Calculated properties

LiIBr₂ (No. 194) was studied in BEEF-vdW, where its conduction-band effective mass equals 0.38 m₀.
Ir2AgZn4 (Cmmm) was studied in DFT (PBEsol) (remark: without LO-TO splitting), where its highest Γ-point phonon frequency equals 257 cm⁻¹.